bare, unpassivated (-111) surface of the monoclinic polymorph of HfO2, surface Hf atom (bonded to 6 O, and to S of the adsorbate; 1.1 Å below the adsorbate-free surface's top heavy atom) beside intact adsorbed H2S, coverage 0.76 per nm² by r²SCAN+rVV10 (remark: at best metastable, as a reacted form is lower) → shortest bond length Hf-O 2.07 Å, longest bond length Hf-O 2.29 Å, bond length Hf-S (to the adsorbate) 2.80 Å